Computed values

Q: What does DFT-HSE06 give for a four-coordinate vacancy with one Mg neighbor in the polar phase of HfO2 at a relative chemical potential Δμ(O) of −3 eV (remark: Fermi level 2 eV below the conduction edge)?
A: The energy cost of forming the defect is 2.57 eV.